Calculated properties

AgLi2HF2 [P-3m1] was studied in PET-MAD-S 1.6 (machine-learned potential), where its volume equals 10 Å³ per atom.
GeSi4C5 [P3m1] was studied in GFN1-xTB (tight binding), where its mean electron effective mass equals 0.84 electron masses.
V3GeTe5Se [Fmm2] (+4.5% shear strain between [010] and [001]) was studied in GGA-PBE, where its mean electron effective mass equals 0.51 electron masses.
In the lab, GaP0.5As0.5 (alloy, F-43m) shows a smallest direct gap of 2.04 eV (polycrystal, 1e+17 carriers per cm³, 300 K, electroreflectance). Within HSE, CuAu-ordered Ga2PAs is found to have a calculated smallest direct gap of 1.999 eV.